At the r2SCAN on HSE06 geometries level, V_Ti in rutile (titanium dioxide) (charge 0, spin 1, about C1 symmetry, nucleus: O with 2 Ti at 1.79 to 1.81 Å, 2.45 Å from the atom with the most spin) (remark: the state is in doubt; in a test radical the isotropic part was over 25% off the all-electron value) shows an isotropic ¹⁷O hyperfine coupling a of -3.93 MHz and an axial ¹⁷O hyperfine coupling b (A∥ = a + 2b) of -2.89 MHz.